Q: What does DFT-PBEsol give for tetragonal Al2 Fe1 Mn1 [P4/mmm, no. 123]?
A: The density of states within about 0.2 eV of the Fermi level is 0.797 states/eV per atom, the mean Fermi velocity is 2.659 10⁵ m/s, the spin polarisation near the Fermi level is -61.22 % and the largest spin moment on one atom is 2.115 μB.

Q: What does hybrid DFT (HSE06) give for a β-trisilicon tetranitride(0001) slab (7.3 Å thin film)?
A: The ionization energy is 6.61 eV.

Q: What does MACE-MPA-0 (machine-learned potential) give for tetragonal Ba2 O6 Pb1 Zr1 [P4/mmm, no. 123]?
A: The volume is 15.9 Å³/atom.

Task: estimate the DFT (r2SCAN) result for an orthorhombic Ge1 Ni1 Pd1 Si1(100) slab [Pmn2$_{1}$, no. 31] (10.0 Å thin film).
Answer: work function 4.68 eV

Task: estimate the DFT-PBEsol result for a two-dimensional crystal of ordered CrI$_{2.5}$Br$_{0.5}$.
Answer: energy of formation -0.66 eV/atom

Q: What does DFT-PBEsol give for a palladium dopant on a gold site (Pd$_\text{Au}$) in monoclinic Al2 Au1 Cu1 [P2$_{1}$/m, no. 11] (1/8 substitution)?
A: The substitution energy is -0.73 eV.

In experiments on FeI2 (P-3m1), a = 4.04, c = 6.75 Å (CdI2 type) and the density is 5.315 g/cm³.
Q: What does rev-vdW-DF2 give for CdI2-type iron diiodide (remark: not the ground state)?
A: The lattice constant a is 3.961 Å, the lattice constant c is 6.710 Å, the density is 5.639 g/cm³, the mean distance to the nearest neighbour is 2.803 Å and the mean spacing of the layers is 6.710 Å.

Task: estimate the DFT-PBEsol result for orthorhombic Cl3 Cs2 I3 Pb1 Sn1 [Pmmm, no. 47] (remark: doubtful: it includes the strain energy of another functional's geometry).
Answer: energy of mixing from Cs2PbSnCl6 and Cs2PbSnI6 in the P4/mmm structure 33.37 meV/atom